Computed values

Q: What does rVV10 give for the (112̄0) facet of rhombohedral Hf₄C₃ (R3̄m, no. 166) (8.2 Å film)?
A: The WF is 3.64 eV.

Q: What does hybrid DFT (HSE06) give for the (0001) facet of trigonal Pt₈Ag (P3̄1m, no. 162) (13.6 Å film)?
A: The WF is 5.81 eV.

Task: estimate the hybrid DFT (HSE06) result for a (11-20) film of RhPd (about 10 Å thick).
Answer: WF 4.78 eV

Task: estimate the BEEF-vdW result for a (001) film of Ta4NbC5 (about 9 Å thick, with Hf for the outermost Ta).
Answer: WF 3.57 eV

Q: What does DFT (PBEsol) give for the (110) facet of tetragonal HfTaMn₂ (P4/mmm, no. 123) (4.3 Å film)?
A: The WF is 4.26 eV.

Q: What does SCAN give for a chlorine atom occupying a sulfur lattice site (3-fold site) in a sheet of ZrS₃ (16.7% Cl) (remark: doubtful: the k-mesh, or the interpolation on it, may be too coarse)?
A: The WF is 5.17 eV.

Task: estimate the DFT (PBEsol) result for a (100)-oriented film of NbPt₃ (about 9 Å thick, with Pd for the outermost Pt).
Answer: WF 4.85 eV

Q: What does TASK give for a two-dimensional structure of rhombohedral SbP (R3m, no. 160) (3 layers) (remark: doubtful)?
A: The WF is 3.15 eV.